Calculated properties

rhombohedral Hg₄CdSeTe₄ [R3m] was studied in r2SCAN, where its density equals 7.292 g/cm³, its mean distance to the nearest neighbour equals 2.792 Å, its lattice constant a equals 4.598 Å, its lattice constant c equals 56.12 Å and its mean distance from the Cd site to its 4 nearest neighbours equals 2.828 Å.
tetragonal CaAgSn₃ [I4mm] (in the unit cell of BaAgSn₃) was studied in PBEsol, where its mean distance to the nearest neighbour equals 2.911 Å and its mean distance from the Ca site to its 17 nearest neighbours equals 3.782 Å.